Calculations on monoclinic Hf0.5Zr0.5O2, space group P21/c, anion-doped with carbon (3.12% of anion sites) and containing 3.12% compensating oxygen vacancies (0 GPa, Hf16Zr16C2O60 quasirandom supercell, single configuration) with r2SCAN (remark: not checked against measurements) yield a calculated band gap (counting any defect levels) of 2.9 eV. With DD-PBE0 on r²SCAN+rVV10 geometries, we obtain for the 8-formula-unit BaTiO3 perovskite supercell with 2 Ca substituted for Ba and 2 Zr for Ti (one SQS realization, zero-stress geometry, s.g. Cm) (remark: not checked against measurements; its symmetry isn't settled) a calculated band gap of 4.1 eV. Calculations on wz-GaN:Ca,Zr with 16.7% Ca and 16.7% Zr as percentages of all cation sites ((0001)-oriented film at 0% epitaxial strain, biaxial, one Ga32Ca8Zr8N48 special quasirandom structure, uniform switching through the hexagonal layered (h-BN-type) phase) with HSE06 on r²SCAN+rVV10 geometries yield a calculated band gap (at the transition state) of 2.6 eV. Calculations on Ga:Hf0.25Zr0.75O2 in the antipolar Pbca phase, 12.5 cation% Ga, with compensating V_O on 3.12% of O sites (0 GPa, Zr21Hf7Ga4O62 quasirandom supercell, single configuration) with PBEsol (remark: not checked against measurements) yield a calculated band gap (counting any defect levels) of 3.7 eV. Calculations on polar orthorhombic (Pca21) ZrO2 with Sc on 6.25% of the cation sites and W on 3.12% of the cation sites (stress-free, one quasi-random Zr29Sc2WO64 cell) with r2SCAN (remark: not checked against measurements) yield a calculated band gap (counting any defect levels) of 3.0 eV. With HSE06 on r²SCAN+rVV10 geometries, we obtain for the tetragonal (P42/nmc) phase of HfO2 doped with Y on 6.25% of cation sites, with 1.56% of the O sites vacant for charge compensation (ε_xx = ε_yy = +2% referred to the polar phase's (001) plane, this phase's own lowest-energy orientation, one SQS realization, Hf30Y2O63) (remark: not checked against measurements; the tetragonal cell is distorted, and is tetragonal only on average) a calculated band gap (counting any defect levels) of 6.0 eV. With HSE06 on r²SCAN+rVV10 geometries, we obtain for polar orthorhombic (Pca21) ZrO2 with Sc on 12.5% of the cation sites and compensating vacancies on 3.12% of the O sites (clamped to the polar phase's (001) plane at +2% biaxial strain, in its own lowest orientation, one quasi-random Zr28Sc4O62 cell) (remark: not checked against measurements) a calculated band gap (counting any defect levels) of 5.2 eV. Calculations on Ge,Ce-codoped polar orthorhombic ZrO2 (Pca2₁) with 6.25% Ge and 6.25% Ce on the cation sites (0 GPa, Zr28Ge2Ce2O64 quasirandom supercell, single configuration) with PBEsol (remark: not checked against measurements) yield a calculated band gap (counting any defect levels) of 2.1 eV. With HSE06 on r²SCAN+rVV10 geometries, we obtain for Ga+Y co-substituted rocksalt AlN (cation-site fractions: 16.7% Ga, 16.7% Y) (0 GPa, Al32Ga8Y8N48 quasirandom supercell, single configuration) (remark: this method missed its lab check) a calculated band gap (counting any defect levels) of 3.7 eV. Calculations on AlInSe3 monolayer, α-In2Se3 structure, selenium-aluminum-selenium-indium-selenium from the bottom (relaxation started from the polar configuration with the tetrahedral metal site below the octahedral one) with HSE06 on r²SCAN+rVV10 geometries (remark: not checked against measurements; another form is lower than the polar one) yield a calculated band gap of 1.8 eV. Calculations on perovskite BaTiO3 with 2 Na substituting for Ba and 1 O vacancy per 8 formula units (lowest in energy of the configurations tested, no applied stress, space group Pm) with DD-PBE0 on r²SCAN+rVV10 geometries (remark: not checked against measurements) yield a calculated band gap of 3.6 eV. Calculations on La,Ta co-doped antipolar orthorhombic Pbca HfO2 with 6.25% La and 6.25% Ta on the cation sites (ε_xx = ε_yy = 0% referred to the polar phase's (001) plane, this phase's own lowest-energy orientation, one SQS realization, Hf28La2Ta2O64) with HSE06 on r²SCAN+rVV10 geometries (remark: not checked against measurements) yield a calculated band gap (counting any defect levels) of 5.2 eV. Calculations on rutile TiO2 with 1 In for Ti and 1 Cl for O in 16 formula units (lowest arrangement found, stress-free, space group Cm) with HSE06 on r²SCAN+rVV10 geometries (remark: not checked against measurements; the rutile cell can't hold a distortion that may lower it) yield a calculated band gap of 3.5 eV. Calculations on wz-GaN:Mg,Ge with 4.17% Mg and 4.17% Ge as percentages of all cation sites (zero pressure, single Ga44Mg2Ge2N48 SQS realization, uniform (no nucleation or domain walls) switching through the layered hexagonal structure) with HSE06 on r²SCAN+rVV10 geometries yield a calculated band gap (at the transition state) of 2.6 eV. Calculations on (Ga, Lu) co-doped layered hexagonal AlN with 12.5% Ga and 12.5% Lu on the cation sites, layers held flat (0 GPa, Al36Ga6Lu6N48 quasirandom supercell, single configuration) with HSE06 on r²SCAN+rVV10 geometries (remark: this method missed its lab check) yield a calculated band gap (counting any defect levels) of 3.7 eV. With LDA, we obtain for ZrO2 in the tetragonal P42/nmc phase with 9.38% yttrium and 9.38% vanadium substitution on the cation sublattice (0 GPa, Zr26Y3V3O64 quasirandom supercell, single configuration) (remark: not checked against measurements) a calculated band gap (counting any defect levels) of 2.2 eV. With LDA, we obtain for wz-GaN:Ca,Si with 8.33% Ca and 8.33% Si as percentages of all cation sites (film orientation (0001), -2% biaxial strain, Ga40Ca4Si4N48 simulation cell, one quasi-random structure) (remark: the same calculation in HSE06 missed its lab check) a calculated band gap (counting any defect levels) of 1.9 eV. With HSE06 on r²SCAN+rVV10 geometries, we obtain for phosphorus-substituted AlN in the wurtzite structure at an anion-site concentration of 4.17% (no applied stress, Al48P2N46 supercell, polarity inversion in 48 f.u. via the lowest-energy unconstrained route found) a calculated band gap (at the transition state) of 4.4 eV. Calculations on perovskite BaZrO3:La,Na (1 La_Ba + 1 Na_Ba per 8 f.u.) (lowest in energy of the arrangements tried, relaxed to σ_ij = 0, P-4m2 space group) with DD-PBE0 on r²SCAN+rVV10 geometries (remark: not checked against measurements) yield a calculated band gap of 5.3 eV. Calculations on non-polar orthorhombic (Pbcn) HfO2 with Ti on 6.25% of the cation sites (clamped to the polar phase's (001) plane at 0% biaxial strain, in its own lowest orientation, one quasi-random Hf30Ti2O64 cell) with HSE06 on r²SCAN+rVV10 geometries (remark: not checked against measurements) yield a calculated band gap (counting any defect levels) of 5.1 eV. With DD-PBE0 on r²SCAN+rVV10 geometries, we obtain for rutile TiO2 with 1 Ga for Ti and 1 P for Ti in 16 formula units (lowest arrangement found, stress-free, space group P1) (remark: not checked against measurements; the rutile cell can't hold a distortion that may lower it) a calculated band gap of 3.3 eV. With HSE06 on r²SCAN+rVV10 geometries, we obtain for t-Hf0.5Zr0.5O2 (P42/nmc) with 3.12% N on the anion sites and 1.56% compensating O vacancies (per O site) (ε_xx = ε_yy = +2% referred to the polar phase's (111) plane, this phase's own lowest-energy orientation, one SQS realization, Hf16Zr16O61N2) (remark: not checked against measurements; the tetragonal cell is distorted, and is tetragonal only on average) a calculated band gap (counting any defect levels) of 5.2 eV. Calculations on NaCl-type CaO with 8 Sr substituted for Ca per 16 formula units (one SQS supercell relaxed to zero stress, P1 symmetry) with DD-PBE0 on r²SCAN+rVV10 geometries (remark: not checked against measurements) yield a calculated band gap of 5.8 eV. With HSE06 on r²SCAN+rVV10 geometries, we obtain for La,V-codoped polar orthorhombic ZrO2 (Pca2₁) with 9.38% La and 9.38% V on the cation sites (no applied stress, Zr26La3V3O64 quasirandom supercell (one configuration), homogeneous reversal via polar-spacer layer interchange) (remark: the polar phase is strongly distorted) a calculated band gap (at the transition state) of 3.6 eV. With HSE06 on r²SCAN+rVV10 geometries, we obtain for Pca2₁ Hf0.5Zr0.5O2 with 3.12% Ba on cation sites, compensated by vacancies on 1.56% of O sites ((001) film, equibiaxial strain -2%, one SQS realization (Zr16Hf15BaO63), lowest unconstrained path found for polarization switching in 32 f.u.) a calculated band gap (at the transition state) of 5.5 eV. With HSE06 on r²SCAN+rVV10 geometries, we obtain for a parallel bilayer of CdI2-type ZnBr2 on ZrSe2, strained to a common lattice, AbC AbC stacked (site letters run upward, cations lowercase and anions uppercase, layers constrained to equal in-plane lattice constants) (remark: not checked against measurements) a calculated band gap of 1.1 eV. With PBEsol, we obtain for Pca2₁ Hf0.5Zr0.5O2 with 12.5% Al on cation sites, compensated by vacancies on 3.12% of O sites (film orientation (111), 0% biaxial strain, Hf14Zr14Al4O62 simulation cell, one quasi-random structure) (remark: not checked against measurements; the polar phase is strongly distorted; a more distorted form of the stress-free polar phase is lower) a calculated band gap (counting any defect levels) of 3.4 eV. Calculations on wz-AlN:Zn,Hf with 8.33% Zn and 8.33% Hf as percentages of all cation sites ((0001)-oriented film at +3% epitaxial strain, biaxial, one Al40Zn4Hf4N48 special quasirandom structure, uniform switching through the hexagonal layered (h-BN-type) phase) with HSE06 on r²SCAN+rVV10 geometries yield a calculated band gap (at the transition state) of 3.4 eV. With r²SCAN+rVV10, we obtain for ferroelectric orthorhombic (Pca2_1) Hf0.5Zr0.5O2 with 1.56% uncompensated oxygen vacancies (per O site) (ε_xx = ε_yy = 0% referred to the polar phase's (001) plane, this phase's own lowest-energy orientation, one SQS realization, Hf16Zr16O63) (remark: not checked against measurements) a calculated band gap (counting any defect levels) of 1.8 eV. Calculations on Pca2₁ HfO2 with 6.25% Gd on cation sites, compensated by vacancies on 1.56% of O sites (Hf30Gd2O63 SQS (one configuration), (111) film strained biaxially by +2%, collective polarization reversal, anions crossing the cation planes, Pbcm-mediated) with HSE06 on r²SCAN+rVV10 geometries (remark: 4f levels left out) yield a calculated band gap (at the transition state) of 5.0 eV. With r²SCAN+rVV10, we obtain for antipolar orthorhombic HfO2 (Pbca) with 3.12% of the cations replaced by Al and 1.56% of the anions by H (0 GPa, Hf31AlO63H quasirandom supercell, single configuration) (remark: not checked against measurements) a calculated band gap (counting any defect levels) of 4.8 eV. Calculations on antipolar orthorhombic Pbca Hf0.5Zr0.5O2 with a cerium cation fraction of 6.25% (ε_xx = ε_yy = +3% referred to the polar phase's (001) plane, this phase's own lowest-energy orientation, one SQS realization, Hf15Zr15Ce2O64) with r2SCAN (remark: not checked against measurements) yield a calculated band gap (counting any defect levels) of 2.3 eV.